monoclinic ClH2O2Pu (P21/m) was studied in r2SCAN+U, where its electron occupation of the 1s subshell per hydrogen atom equals 0.3, its occupied H 1s band centre relative to the VBM equals -7.45 eV, its electron occupation of the 3p subshell per chlorine atom equals 5.5 and its occupied Cl 3p band centre relative to the VBM equals -3.65 eV.
Within r²SCAN, Sc2Rh5ZnB2 (P4/mbm) is found to have an electron occupation of the 2p subshell per boron atom of 2.5 and a centre of gravity of the occupied B 2p states with respect to the Fermi energy of -4.40 eV.
Within r2SCAN+U, triclinic indium chromium fluoride In2CrF6 (P-1) is found to have an electron occupation of the 2p subshell per fluorine atom of 5.6 and an occupied F 2p band centre relative to the VBM of -6.05 eV.
Within r2SCAN+rVV10, orthorhombic cesium antimonide Cs2Sb (Pnma) is found to have an electron occupation of the 5p subshell per cesium atom of 6.0, an occupied Cs 5p band centre relative to the VBM of -10.03 eV, an electron occupation of the 5s subshell per antimony atom of 1.8, an occupied Sb 5s band centre relative to the VBM of -7.87 eV, an electron occupation of the 5p subshell per antimony atom of 4.4 and an occupied Sb 5p band centre relative to the VBM of -1.06 eV.
Within r²SCAN, orthorhombic YIn intermetallic (Pnma) is found to have an electron occupation of the 4d subshell per yttrium atom of 2.1, a centre of gravity of the occupied Y 4d states with respect to the Fermi energy of -1.72 eV, an electron occupation of the 5s subshell per indium atom of 1.1, a centre of gravity of the occupied In 5s states with respect to the Fermi energy of -5.76 eV, an electron occupation of the 5p subshell per indium atom of 2.2 and a centre of gravity of the occupied In 5p states with respect to the Fermi energy of -2.14 eV.
rhombohedral Ac2At2Sn (R-3m) was studied in r2SCAN+rVV10, where its electron occupation of the 6d subshell per actinium atom equals 1.9, its occupied Ac 6d band centre relative to the VBM equals -2.09 eV, its electron occupation of the 5f subshell per actinium atom equals 0.3, its occupied Ac 5f band centre relative to the VBM equals -1.90 eV, its electron occupation of the 5s subshell per tin atom equals 1.3 and its occupied Sn 5s band centre relative to the VBM equals -6.17 eV.
orthorhombic O12P3Zr2 (Pbcn) was studied in r²SCAN, where its electron occupation of the 4d subshell per zirconium atom equals 1.7, its centre of gravity of the occupied Zr 4d states with respect to the Fermi energy equals -3.90 eV, its electron occupation of the 3p subshell per phosphorus atom equals 1.0, its centre of gravity of the occupied P 3p states with respect to the Fermi energy equals -4.96 eV, its electron occupation of the 2p subshell per oxygen atom equals 4.9 and its centre of gravity of the occupied O 2p states with respect to the Fermi energy equals -2.68 eV.
Within r²SCAN, orthorhombic lithium ytterbium indium germanide LiYb2InGe2 (Pnma) is found to have an electron occupation of the 5p subshell per indium atom of 1.9, a centre of gravity of the occupied In 5p states with respect to the Fermi energy of -4.02 eV, an electron occupation of the 4s subshell per germanium atom of 1.3, a centre of gravity of the occupied Ge 4s states with respect to the Fermi energy of -8.80 eV, an electron occupation of the 4p subshell per germanium atom of 3.1 and a centre of gravity of the occupied Ge 4p states with respect to the Fermi energy of -2.65 eV.
monoclinic Al2Fe3O12Si3 (Cc) was studied in r2SCAN+U, where its electron occupation of the 2p subshell per oxygen atom equals 5.2 and its occupied O 2p band centre relative to the VBM equals -4.44 eV.
orthorhombic Ca2Pt5Ag5 intermetallic (Pmmm) was studied in r²SCAN, where its electron occupation of the 5d subshell per platinum atom equals 9.2, its centre of gravity of the occupied Pt 5d states with respect to the Fermi energy equals -2.78 eV, its electron occupation of the 4d subshell per silver atom equals 9.8 and its centre of gravity of the occupied Ag 4d states with respect to the Fermi energy equals -4.90 eV.
cubic Cu2PtAl intermetallic (F-43m) was studied in r²SCAN, where its electron occupation of the 3d subshell per copper atom equals 9.8, its centre of gravity of the occupied Cu 3d states with respect to the Fermi energy equals -3.15 eV, its electron occupation of the 5d subshell per platinum atom equals 9.2, its centre of gravity of the occupied Pt 5d states with respect to the Fermi energy equals -4.04 eV, its electron occupation of the 3p subshell per aluminum atom equals 2.6 and its centre of gravity of the occupied Al 3p states with respect to the Fermi energy equals -4.35 eV.
Within r²SCAN, monoclinic rubidium silver technetium oxide RbAgTc2O8 (C2/m) is found to have an electron occupation of the 4p subshell per rubidium atom of 6.0, an occupied Rb 4p band centre relative to the VBM of -8.99 eV, an electron occupation of the 4d subshell per silver atom of 9.8, an occupied Ag 4d band centre relative to the VBM of -1.31 eV, an electron occupation of the 4d subshell per technetium atom of 4.2 and an occupied Tc 4d band centre relative to the VBM of -5.45 eV.
trigonal Np2O2S (P-3m1) was studied in r²SCAN, where its electron occupation of the 3p subshell per sulfur atom equals 4.6 and its occupied S 3p band centre relative to the VBM equals -3.74 eV.
Within r²SCAN, orthorhombic cesium zinc gallium fluoride CsZnGaF6 (Imma) is found to have an electron occupation of the 5p subshell per cesium atom of 6.0, an occupied Cs 5p band centre relative to the VBM of -5.80 eV, an electron occupation of the 3d subshell per zinc atom of 10, an occupied Zn 3d band centre relative to the VBM of -2.96 eV, an electron occupation of the 4s subshell per gallium atom of 0.4 and an occupied Ga 4s band centre relative to the VBM of -6.72 eV.
tetragonal molybdenum manganese platinum nitride MoMn2PtN (P4/mmm) was studied in r²SCAN, where its electron occupation of the 4d subshell per molybdenum atom equals 5.1, its centre of gravity of the occupied Mo 4d states with respect to the Fermi energy equals -2.95 eV, its electron occupation of the 3d subshell per manganese atom equals 5.5, its centre of gravity of the occupied Mn 3d states with respect to the Fermi energy equals -3.21 eV, its electron occupation of the 5d subshell per platinum atom equals 9.0 and its centre of gravity of the occupied Pt 5d states with respect to the Fermi energy equals -3.64 eV.
YbBi2 (Cmcm) was studied in r2SCAN+rVV10, where its electron occupation of the 5d subshell per ytterbium atom equals 1.9, its electron occupation of the 4f subshell per ytterbium atom equals 13.8, its centre of gravity of the occupied Yb 4f states with respect to the Fermi energy equals -0.42 eV, its electron occupation of the 6s subshell per bismuth atom equals 1.7, its centre of gravity of the occupied Bi 6s states with respect to the Fermi energy equals -11.05 eV and its electron occupation of the 6p subshell per bismuth atom equals 3.2.
monoclinic indium aluminum sulfide In3Al13S21 (Cm) was studied in r²SCAN, where its electron occupation of the 5s subshell per indium atom equals 1.9, its occupied In 5s band centre relative to the VBM equals -2.03 eV, its electron occupation of the 5p subshell per indium atom equals 0.8, its electron occupation of the 3p subshell per aluminum atom equals 1.6, its electron occupation of the 3p subshell per sulfur atom equals 4.7 and its occupied S 3p band centre relative to the VBM equals -2.61 eV.
Within r²SCAN, rhombohedral rhodium bismuth sulfide Rh3Bi2S2 (R-3m) is found to have an electron occupation of the 4d subshell per rhodium atom of 8.3, a centre of gravity of the occupied Rh 4d states with respect to the Fermi energy of -2.74 eV, an electron occupation of the 6s subshell per bismuth atom of 1.8, a centre of gravity of the occupied Bi 6s states with respect to the Fermi energy of -11.34 eV, an electron occupation of the 6p subshell per bismuth atom of 2.8 and a centre of gravity of the occupied Bi 6p states with respect to the Fermi energy of -3.98 eV.
Within r²SCAN, monoclinic AsCaO5V (P21) is found to have an electron occupation of the 3d subshell per vanadium atom of 3.2, an occupied V 3d band centre relative to the VBM of -2.97 eV, an electron occupation of the 4s subshell per arsenic atom of 0.5, an occupied As 4s band centre relative to the VBM of -11.89 eV, an electron occupation of the 4p subshell per arsenic atom of 1.2 and an occupied As 4p band centre relative to the VBM of -8.29 eV.
Within r2SCAN+U, rhombohedral Fe3Ni2O24P6Sb (R3) is found to have an electron occupation of the 5p subshell per antimony atom of 1.1, an occupied Sb 5p band centre relative to the VBM of -7.18 eV, an electron occupation of the 3p subshell per phosphorus atom of 1.0, an occupied P 3p band centre relative to the VBM of -5.29 eV, an electron occupation of the 2p subshell per oxygen atom of 5.1 and an occupied O 2p band centre relative to the VBM of -3.09 eV.
monoclinic BiBrCl4 (C2/c) was studied in r2SCAN+rVV10, where its electron occupation of the 6s subshell per bismuth atom equals 2.0, its occupied Bi 6s band centre relative to the VBM equals -9.12 eV, its electron occupation of the 6p subshell per bismuth atom equals 1.8, its electron occupation of the 4p subshell per bromine atom equals 4.9, its occupied Br 4p band centre relative to the VBM equals -1.91 eV and its electron occupation of the 3p subshell per chlorine atom equals 5.3.
triclinic C26H18Br4CuN4O2 (P-1) was studied in r2SCAN+rVV10, where its electron occupation of the 2p subshell per nitrogen atom equals 3.9, its occupied N 2p band centre relative to the VBM equals -5.92 eV, its electron occupation of the 1s subshell per hydrogen atom equals 0.6, its occupied H 1s band centre relative to the VBM equals -6.63 eV, its electron occupation of the 3d subshell per copper atom equals 9.4 and its occupied Cu 3d band centre relative to the VBM equals -3.07 eV.
rhombohedral BaPt2Ga intermetallic (R-3m) was studied in r²SCAN, where its electron occupation of the 4p subshell per gallium atom equals 2.4 and its centre of gravity of the occupied Ga 4p states with respect to the Fermi energy equals -3.45 eV.
tetragonal calcium scandium rhodium germanide Ca2ScRh5Ge2 (P4/mbm) was studied in r²SCAN, where its electron occupation of the 3d subshell per scandium atom equals 1.7, its centre of gravity of the occupied Sc 3d states with respect to the Fermi energy equals -2.07 eV, its electron occupation of the 4d subshell per rhodium atom equals 8.6, its centre of gravity of the occupied Rh 4d states with respect to the Fermi energy equals -2.37 eV, its electron occupation of the 4s subshell per germanium atom equals 1.4 and its centre of gravity of the occupied Ge 4s states with respect to the Fermi energy equals -9.66 eV.